Simulation summary

Calculations on Be on Ga's site next to S on O's site in β-Ga2O3 in C2/m (charge -1, at a 4-fold site of Ga and a 3-fold site of O, Cs symmetry) with RPBE at r2SCAN's lattice yield an average Be–O bond length over 3 bonds to the defect Be of 1.632 angstrom.